[r²SCAN] Sb substituting for Si at the (211) twin boundary in C11b WSi2, most stable site, one solute atom per 0.85 nm²: shortest Sb-Si distance from the solute = 2.67 Å, shortest Sb-W distance from the solute = 2.75 Å, Bader charge of the Sb solute = 0.04 e, Voronoi volume of the Sb solute = 16.4 Å³